Computed values

| Formula | Symmetry | System | Theory | E<sub>form</sub> [eV] |
|---|---|---|---|---|
| ruthenium niobium oxide (RuNbO<sub>4</sub>) | I4<sub>1</sub>md, No. 109 | neutral O vacancy, O-rich limit | r²SCAN | 4.31 |
| Ba2Sr6YbS9 | P-31m | neutral S vacancy, S-rich | r2SCAN+rVV10 | 5.31 |
| Ca4YTe5 | I4/mmm | neutral Te vacancy, Te-rich | r2SCAN+rVV10 | 4.44 |
| GdOHSe | P2<sub>1</sub>/m, No. 11 | neutral Gd vacancy, Gd-rich limit | r²SCAN | 8.43 |
| Sn<sub>2</sub>RhNiCo<sub>2</sub>Mn<sub>2</sub> | R3m, No. 160 | neutral Co vacancy, Co-rich limit | r²SCAN | 0.15 |
| PbSi<sub>9</sub>O<sub>20</sub> | I-4, No. 82 | neutral O vacancy, O-rich limit | r²SCAN | 2.43 |
| Ba2PdI2 | P-3m1, trigonal | neutral iodine vacancy defect (VI), I-rich | r2SCAN+rVV10 | 2.92 |
| Sr4GeTe2 | I-42d | neutral Te vacancy, Te-rich | r2SCAN+rVV10 | 4.47 |
| alpha-Al2O3 | R-3c | neutral O vacancy, O-rich | HSE | 7.13 |
| Zn<sub>11</sub>Mg<sub>6</sub>As<sub>2</sub>Te<sub>14</sub> | Fmm2, No. 42 | neutral Zn vacancy, Zn-rich limit | r²SCAN | 0.95 |
| Be<sub>9</sub>C<sub>3</sub>N<sub>2</sub> | P2/m, No. 10 | neutral N vacancy, N-rich limit | r²SCAN | 5.23 |
| Mn4ScN5 | Immm | neutral N vacancy, N-rich | GGA-PBEsol | 0.21 |
| tetragonal zircon BiVO4 | I41/amd | neutral V vacancy, V-rich | r²SCAN | 11.65 |
| Cu3Ti3O8 | P4332 | neutral O vacancy, O-rich | r²SCAN | 3.45 |
| TiY<sub>4</sub>Ge<sub>3</sub>O<sub>14</sub> | R-3m, No. 166 | neutral O vacancy, O-rich limit | r²SCAN | 5.30 |
| ThBi<sub>2</sub>O<sub>4</sub>S | P2/m, No. 10 | neutral Bi vacancy, Bi-rich limit | r²SCAN | 4.21 |